Formula  Case  Theory  Remark  Shortest bond from adsorbate Zn to surface Cu [Å]
diethylzinc on clean Cu(111)  coverage 0.67 per nm², intact  rev-vdW-DF2  at best metastable, as a reacted form is lower in r2SCAN+rVV10  2.53